Simulation summary

DFT (PBEsol) predicts that a neutral Au vacancy (12-fold site) in Au7AgSn2Sb2 in C2/m (24-atom cell, from the pure elements) has an E_form of 0.9 eV. DFT (PBEsol) predicts that neutral V_Au (next to 12 Au) in cubic NiAu₇ in Fm3̄m (Ni-rich environment, 32 atoms per supercell) has an E_form of 0.4 eV. PET-MAD-S 1.6+D3(BJ) (machine-learned potential) predicts that neutral Snᵢ in orthorhombic MgSn₃Zn₂O₆ in Pmm2 (24-atom supercell, elemental reference states) has an E_form of 3.2 eV. PET-MAD-S 1.6 (machine-learned potential) gives neutral V_Sr in cubic Sr₂HgGe in Fm3̄m (32-atom supercell, elemental reference states) an E_form of 2.0 eV. r2SCAN meta-GGA predicts that a neutral Co vacancy in Be4CoAl in F-43m (48-atom cell, from the pure elements) has an E_form of 4.1 eV. r2SCAN+rVV10 gives a neutral O vacancy in NaNiO6I in P312 (27-atom cell, from the pure elements) (remark: doubtful: it includes the strain energy of another functional's geometry) an E_form of 2.1 eV. r2SCAN meta-GGA predicts that a neutral Ni vacancy (site 1 of 3) in RhNi3Ge4 in Pm (32-atom cell, from the pure elements) has an E_form of 1.5 eV. r2SCAN meta-GGA gives neutral V_Cu (site 2 of 5) in monoclinic NiCu₇ in P2/m (Ni-rich environment, 32 atoms per supercell) an E_form of 1.2 eV. DFT (PBEsol) predicts that neutral V_Se (site 2 of 4) in monoclinic Mg₂Cd₃SSe₄ in Cm (30-atom supercell, elemental reference states) has an E_form of 2.6 eV. SCAN+rVV10 gives neutral V_Ga in tetragonal LaPdGaN in P4/nmm (32-atom supercell, elemental reference states) (remark: doubtful: it includes the strain energy of another functional's geometry) an E_form of 2.3 eV. HSE06 hybrid DFT gives a neutral O vacancy in Ti3IrO in I4/mcm (30-atom cell, from the pure elements) (remark: doubtful: it includes the strain energy of another functional's geometry) an E_form of 5.8 eV. DFT (PBEsol) gives neutral V_W in hexagonal HfWRuC in P6̄m2 (32-atom supercell, elemental reference states) an E_form of 3.9 eV. DFT (PBEsol) predicts that neutral V_Y (site 2 of 2) in rhombohedral Y₃Sc₄N₇ in R3̄m (42-atom supercell, elemental reference states) (remark: doubtful: it relaxed to a cell whose proportions differ from the given one's by over 8%) has an E_form of 8.8 eV. HSE06 hybrid DFT gives a neutral Br vacancy (site 2 of 2) in Fr4AuBr3 in Cmmm (32-atom cell, from the pure elements) an E_form of 4.1 eV. r2SCAN+rVV10 gives neutral V_Co in hexagonal SrCo₃B₂ in P6/mmm (36-atom supercell, elemental reference states) an E_form of 2.1 eV. r2SCAN+rVV10 gives neutral V_Ti (site 1 of 4) in rhombohedral Ti₄Pt₄GeSi₃ in R3m (36-atom supercell, elemental reference states) (remark: doubtful: it includes the strain energy of another functional's geometry) an E_form of 4.7 eV.